First-principles data

## near-interface As-Ga3 dangling bond for HfO2 on GaAs(110), 1.2 Å into the GaAs from interface 2, the lower (110) face of GaAs against HfO2, total charge 0, reaction: among the atoms of As• + HCl, a step that breaks As-H, Hf-Cl and Hf-Cl and forms As-Cl, Hf-H and Hf-H
RPBE results
remark: one path at one site in one model; a more direct path may be much lower; not checked against measurements
apparent reaction barrier measured from the isolated neutral dangling bond and gaseous HCl: 2.53 eV